Computed values

Task: estimate the DFT (PBEsol) result for SrPtMg$_2$Si (I4mm).
Answer: elastic constant C33 107.6 GPa, elastic constant C44 27.54 GPa, Drude plasma energy (mean over directions) 4.525 eV, Drude plasma energy (in the basal plane) 3.487 eV, Drude plasma energy (along c) 6.091 eV and resistivity times mean free path, ρλ (mean over directions) 17.07 10⁻¹⁶ Ω m²

Q: What does DFT (PBEsol) give for Zr$_2$Ti$_3$WC$_6$ (P4/mmm)?
A: The elastic constant C33 is 584.7 GPa, the elastic constant C44 is 178.7 GPa, the Poisson's ratio (Hill average) is 0.209, the longitudinal speed of sound in a polycrystal is 8.456 km/s, the transverse speed of sound in a polycrystal is 5.126 km/s and the elastic Debye temperature is 760.1 K.

Task: estimate the DFT (PBEsol) result for Cs3PS3 (R3m).
Answer: elastic constant C33 48.35 GPa, elastic constant C44 8.28 GPa, Poisson's ratio (Hill average) 0.282, longitudinal speed of sound in a polycrystal 2.555 km/s, transverse speed of sound in a polycrystal 1.408 km/s and elastic Debye temperature 146.2 K

Q: What does r2SCAN meta-GGA give for Ba2CuO2F (R-3m)?
A: The elastic constant C33 is 45.49 GPa, the elastic constant C44 is 13.76 GPa, the Poisson's ratio (Hill average) is 0.375, the longitudinal speed of sound in a polycrystal is 3.653 km/s, the transverse speed of sound in a polycrystal is 1.634 km/s and the elastic Debye temperature is 197.3 K.

Task: estimate the DFT (PBEsol) result for CsKSeS (P3m1).
Answer: elastic constant C33 19.77 GPa, elastic constant C44 10.19 GPa, Poisson's ratio (Hill average) 0.288, longitudinal speed of sound in a polycrystal 2.892 km/s, transverse speed of sound in a polycrystal 1.578 km/s and elastic Debye temperature 158.5 K

Q: What does rVV10 give for VSn$_2$Se$_6$ (R-3) (remark: not the ground state; doubtful)?
A: The elastic constant C33 is 40.14 GPa, the elastic constant C44 is 7.12 GPa and the Poisson's ratio (Hill average) is 0.343.

Q: What does DFT (PBEsol) give for NbRuPd (P6$_3$/mmc)?
A: The elastic constant C33 is 461.8 GPa, the elastic constant C44 is 70.81 GPa, the Drude plasma energy (mean over directions) is 4.353 eV, the Drude plasma energy (in the basal plane) is 4.051 eV, the Drude plasma energy (along c) is 4.901 eV and the resistivity times mean free path, ρλ (mean over directions) is 12.05 10⁻¹⁶ Ω m².

Q: What does DFT (PBEsol) give for AuPbAs (P3m1)?
A: The elastic constant C33 is 70.62 GPa, the elastic constant C44 is 20.56 GPa, the Poisson's ratio (Hill average) is 0.370, the longitudinal speed of sound in a polycrystal is 2.901 km/s, the transverse speed of sound in a polycrystal is 1.319 km/s and the elastic Debye temperature is 154.4 K.

Q: What does DFT (PBEsol) give for SrPt2Zn3 (P6/mmm)?
A: The elastic constant C33 is 228.0 GPa, the elastic constant C44 is 47.57 GPa, the Poisson's ratio (Hill average) is 0.313, the longitudinal speed of sound in a polycrystal is 4.035 km/s, the transverse speed of sound in a polycrystal is 2.106 km/s and the elastic Debye temperature is 267.9 K.

Q: What does DFT (PBEsol) give for NbPd2Al3 (P4/mmm)?
A: The elastic constant C33 is 184.2 GPa, the elastic constant C44 is 102.2 GPa, the Drude plasma energy (mean over directions) is 4.912 eV, the Drude plasma energy (in the basal plane) is 4.736 eV, the Drude plasma energy (along c) is 5.246 eV and the resistivity times mean free path, ρλ (mean over directions) is 13.85 10⁻¹⁶ Ω m².

Q: What does DFT (PBEsol) give for CoNiW$_2$As$_4$ (P-3m1)?
A: The elastic constant C33 is 335.0 GPa, the elastic constant C44 is 148.1 GPa, the Poisson's ratio (Hill average) is 0.274, the longitudinal speed of sound in a polycrystal is 5.462 km/s, the transverse speed of sound in a polycrystal is 3.049 km/s and the elastic Debye temperature is 412.2 K.

Task: estimate the DFT (PBEsol) result for V3WGa2C2 (P3m1).
Answer: elastic constant C33 324.6 GPa, elastic constant C44 156.4 GPa, Poisson's ratio (Hill average) 0.236, longitudinal speed of sound in a polycrystal 6.563 km/s, transverse speed of sound in a polycrystal 3.860 km/s and elastic Debye temperature 557.0 K

Task: estimate the rVV10 result for Zr$_3$SSe$_3$Te$_2$ (P3m1).
Answer: elastic constant C33 43.10 GPa, elastic constant C44 10.88 GPa and Poisson's ratio (Hill average) 0.250

Q: What does HSE06 hybrid DFT give for ScAg$_2$Zn$_3$ (P6/mmm)?
A: The elastic constant C33 is 196.7 GPa, the elastic constant C44 is 45.49 GPa, the Poisson's ratio (Hill average) is 0.270, the longitudinal speed of sound in a polycrystal is 4.613 km/s, the transverse speed of sound in a polycrystal is 2.588 km/s and the elastic Debye temperature is 330.7 K.

Task: estimate the DFT (PBEsol) result for LaPtAl$_3$ (I4mm).
Answer: elastic constant C33 162.1 GPa, elastic constant C44 49.05 GPa, Drude plasma energy (mean over directions) 4.244 eV, Drude plasma energy (in the basal plane) 4.399 eV, Drude plasma energy (along c) 3.917 eV and resistivity times mean free path, ρλ (mean over directions) 14.96 10⁻¹⁶ Ω m²

Q: What does rVV10 give for NbWSe$_2$Te$_2$ (P3m1)?
A: The elastic constant C33 is 55.51 GPa, the elastic constant C44 is 12.38 GPa and the Poisson's ratio (Hill average) is 0.258.